DFT results

Gd2B3C2 in No. 65, uniaxial [001] strain of +1.5%, laterally clamped
functional: PBEsol+U
average DOS within approximately ±0.2 eV of the Fermi level: 0.291 states/eV per atom
spin polarisation in the vicinity of the Fermi level: -3.25 %
largest atomic spin magnetic moment: 6.922 μ_B

CrPt2Sn in No. 225
functional: PBEsol+SOC
remark: not the ground state
total magnetic moment per atom: 0.90 Bohr magnetons per atom

Nb3Pd4Si4 in No. 71
functional: OFR2
remark: doubtful: it includes the strain energy of another functional's geometry
enthalpy of formation: -0.55 eV/atom

Pb4SSe2Te in No. 74, Imma configuration, 62% heteroatomic pairs
functional: WC
calculated bandgap energy: 0.16 eV